GaVC2 (P63mc), (11-20) surface, 6.6 Å film / GGA-PBEsol / EA 3.93 eV
ordered WS1.5Se0.5 (Cm), ultrathin sheet, number of layers: 2 / rev-vdW-DF2 (remark: doubtful) / EA 3.55 eV
KCu3S2 (C2/m), (100) surface, 13.2 Å film / GGA-PBEsol / EA 3.17 eV
Ga2PAs (P3m1), (11-20) surface, 3.9 Å film / GGA-PBE / EA 3.80 eV